Computed values

| compound | space group | functional | states at the Fermi level per eV per atom of its element (Te 5s) | states at the Fermi level per eV per atom of its element (Te 5p) |
|---|---|---|---|---|
| SnIn2LaTe4 | P2/m | r2SCAN+rVV10 | 0.025 | 0.39 |